{"compound": "Na2ScTiO4", "space_group": "P2/m", "method": "r²SCAN", "calculated electronic band gap [eV]": 0.00}